Computed values

A C atom (in a molecule with no bond to the surface; bonded to 3 H and C; one of 4 alike) of intact adsorbed SiH2(NEt2)2 on α-cristobalite SiO2(101) with 4.9 single silanols per nm² (coverage 0.61 per nm²) was studied in r2SCAN ΔSCF on r2SCAN+rVV10 geometries (remark: its lab check passed, but had no case like this), where its core-level C 1s binding energy (from the vacuum level of the adsorbate-free surface, calibrated to one measured line) equals 290.58 eV.